Calculated properties

formula & space group & system & functional & result \\
\hline
Sr$_3$La$_2$Al$_2$O$_7$(O$_2$)$_2$ & C2/c, monoclinic & - & r²SCAN & formation energy -3.02 eV per atom \\
ordered MgHf$_{0.5}$Zr$_{1.5}$N$_3$ & P-1, triclinic & - & r²SCAN & net magnetic moment 0.00 μB per atom \\
BaGe$_2$O$_5$ & Cmce, orthorhombic & - & a photodiode's simulation (drift-diffusion, with HSE06's gap and AMSET on r2SCAN's bands) & photodiode bandwidth 2.27 GHz; bandwidth-efficiency product 2.02 GHz; saturation current density 928.5 A/cm²; quantum efficiency at 266 nm 89 % \\
Ca3Ag4I10 & P-1 & - & r²SCAN & calculated band gap 3.13 eV \\
Hf$_4$CN$_3$ & P4/mmm, tetragonal & - & r²SCAN & formation energy -1.72 eV per atom \\
InGeTaO$_6$ & P4$_2$nm, tetragonal & temperature: 300 & r²SCAN & lattice thermal conductivity along c at 300 K by the Boltzmann equation in r2SCAN 12.72 W/(m K) \\
Sc$_2$HfO$_5$ & C2/m, monoclinic & - & HSE & calculated least direct gap 5.78 eV; calculated band gap with spin-orbit coupling 5.38 eV \\
Sc$_2$Hf$_5$N$_7$ & R-3m, rhombohedral & spin-unpolarized & r²SCAN & volume 11.5 Å³ per atom \\
Zn2SiO4 & Fddd & - & r²SCAN & net magnetic moment 0.00 μB per atom \\
ThPaGeTe & P4/nmm, tetragonal & - & HSE & calculated band gap 0.00 eV \\
(111)-oriented Co$_2$Al$_9$ surface & P2$_1$/c, monoclinic & spin-unpolarized & r²SCAN & work function 4.09 eV \\
Rb$_3$As$_9$P$_2$ & Pbcn, orthorhombic & - & r2SCAN+rVV10 & density 3.74 g/cm³; energy above competing phases 24 meV/atom; cohesive energy 2.97 eV/atom \\
CrB2 & R-3m & (01-15) surface, no spin & GGA-PBEsol & surface energy 3.20 J/m² \\
Ta$_2$NbN$_4$ & I4/mmm, tetragonal & - & r2SCAN+rVV10 & formation energy -1.27 eV per atom \\
Ti$_3$Po$_2$O$_{10}$ & P-4m2, tetragonal & - & HSE & electronic permittivity 7.23; lowest optical vibration at Γ -297 cm⁻¹; highest vibration at Γ, with the longitudinal shift 790 cm⁻¹ \\
Ca3(BO3)2 & R-3c & - & PBEsol, quasi-harmonic to first order & mean linear thermal expansion at 300 K by PBEsol 17.5 10⁻⁶/K; mean linear thermal expansion from 300 to 1000 K by PBEsol 19.1 10⁻⁶/K; mean Grüneisen parameter at 300 K by PBEsol 1.68; thermal pressure coefficient at 300 K by PBEsol 4.18 MPa/K \\